Compound & System & Theory & Remark & Result \\
\hline
CH$_3$C adlayer on Si-terminated NbSi$_2$(10-12) & 1.53 nm² cell & r²SCAN+rVV10//rev-vdW-DF2 & not checked against measurements; the surface itself rearranges & mean formation energy per adsorbate (6.5 per nm², against CH4(g) and H2(g)) 2.01 eV; mean formation energy per adsorbate (7.8 per nm², against CH4(g) and H2(g)) 2.12 eV; mean formation energy per adsorbate (9.8 per nm², against CH4(g) and H2(g)) 2.39 eV; mean formation energy per adsorbate (10.4 per nm², against CH4(g) and H2(g)) 2.56 eV \\
Rh(211) slab with a CHC adsorbate layer & 1.07 nm² cell & rev-vdW-DF2 & - & mean formation energy per adsorbate (7.5 per nm², against CH4(g) and H2(g)) 2.34 eV \\
CN adlayer on Al-terminated RuAl(100) & 1.07 nm² cell & r²SCAN+rVV10//rev-vdW-DF2 & not checked against measurements; the surface itself rearranges & mean formation energy per adsorbate (9.3 per nm², against CH4(g), NH3(g) and H2(g)) 2.68 eV \\
adlayer of atomic Rh on Si-terminated MnP-type RhSi(011) (axes b < a < c) & 1.58 nm² cell & RPBE//rev-vdW-DF2 & not checked against measurements; the surface itself rearranges & mean formation energy per adsorbate (12.6 per nm², against Rh(s)) 0.19 eV; mean formation energy per adsorbate (17.7 per nm², against Rh(s)) 0.22 eV; mean formation energy per adsorbate (20.2 per nm², against Rh(s)) 0.24 eV \\
CN adlayer on Mo/Si-terminated t-MoSi$_2$(110) & 1.25 nm² cell & rev-vdW-DF2 & not checked against measurements & mean formation energy per adsorbate (0.8 per nm², against CH4(g), NH3(g) and H2(g)) 2.15 eV; mean formation energy per adsorbate (2.4 per nm², against CH4(g), NH3(g) and H2(g)) 2.38 eV; mean formation energy per adsorbate (5.6 per nm², against CH4(g), NH3(g) and H2(g)) 2.51 eV; mean formation energy per adsorbate (6.4 per nm², against CH4(g), NH3(g) and H2(g)) 2.54 eV \\
an adlayer of Cp on Co/Si-terminated CoSi2(110) & 1.21 nm² cell & rev-vdW-DF2 & not checked against measurements; a forced packing, past saturation & mean formation energy per adsorbate (4.9 per nm², against CH4(g) and H2(g)) 6.35 eV \\
an adlayer of atomic Hf on Hf/N-terminated HfN(100) & 1.03 nm² cell & rev-vdW-DF2 & not checked against measurements; lies above a mixture of thinner and denser layers in rev-vdW-DF2; the program warned about an electronic state & mean formation energy per adsorbate (10.7 per nm², against Hf(s)) 0.16 eV \\
an adlayer of atomic Si on Ru(10-15) & 1.35 nm² cell & RPBE//rev-vdW-DF2 & - & mean formation energy per adsorbate (0.7 per nm², against SiH4(g) and H2(g)) -1.95 eV; mean formation energy per adsorbate (3.0 per nm², against SiH4(g) and H2(g)) -1.77 eV; mean formation energy per adsorbate (5.9 per nm², against SiH4(g) and H2(g)) -1.68 eV; mean formation energy per adsorbate (7.4 per nm², against SiH4(g) and H2(g)) -1.56 eV; mean formation energy per adsorbate (8.9 per nm², against SiH4(g) and H2(g)) -1.41 eV; mean formation energy per adsorbate (11.8 per nm², against SiH4(g) and H2(g)) -1.19 eV \\
an adlayer of CH2CHCH2 on Co/Si-terminated CoSi(100) & 1.17 nm² cell & r²SCAN+rVV10//rev-vdW-DF2 & not checked against measurements; lies above a mixture of thinner and denser layers in rev-vdW-DF2; the slab's lower magnetic state isn't used & mean formation energy per adsorbate (6.0 per nm², against CH4(g) and H2(g)) 3.09 eV \\
IrSi(011) (axes b < a < c), Si-terminated, with an atomic N adlayer & 1.57 nm² cell & optB88-vdW//rev-vdW-DF2 & not checked against measurements; the surface itself rearranges & mean formation energy per adsorbate (7.6 per nm², against N2(g)) 0.59 eV \\
atomic N adlayer on the Ni/Si-terminated NiSi(010) surface (b < a < c) & 1.16 nm² cell & r²SCAN+rVV10//rev-vdW-DF2 & not checked against measurements; the surface itself rearranges; the program warned about an electronic state & mean formation energy per adsorbate (15.6 per nm², against N2(g)) -0.48 eV \\
Pt(111) slab with a CHC adsorbate layer & 1.29 nm² cell & rev-vdW-DF2 & - & mean formation energy per adsorbate (0.8 per nm², against CH4(g) and H2(g)) 2.92 eV \\
atomic N adlayer on Si-terminated NiSi$_2$(111) & 1.15 nm² cell & optB88-vdW//rev-vdW-DF2 & not checked against measurements & mean formation energy per adsorbate (0.9 per nm², against N2(g)) 0.42 eV \\
CH$_3$C* on Al-terminated θ-CuAl$_2$(001) & 1.46 nm² cell & RPBE//rev-vdW-DF2 & not checked against measurements & mean formation energy per adsorbate (0.7 per nm², against CH4(g) and H2(g)) 1.96 eV; mean formation energy per adsorbate (2.7 per nm², against CH4(g) and H2(g)) 1.97 eV \\
CH$_3$C adlayer on Al-terminated Al$_3$Ti(110) & 1.4 nm² cell & RPBE//rev-vdW-DF2 & not checked against measurements & mean formation energy per adsorbate (0.7 per nm², against CH4(g) and H2(g)) 2.59 eV; mean formation energy per adsorbate (2.9 per nm², against CH4(g) and H2(g)) 2.64 eV; mean formation energy per adsorbate (4.3 per nm², against CH4(g) and H2(g)) 2.69 eV; mean formation energy per adsorbate (5.0 per nm², against CH4(g) and H2(g)) 2.82 eV \\
CH$_3$C adlayer on the Al/Ir-terminated IrAl(110) surface & 1.02 nm² cell & RPBE//rev-vdW-DF2 & not checked against measurements & mean formation energy per adsorbate (9.8 per nm², against CH4(g) and H2(g)) 3.43 eV \\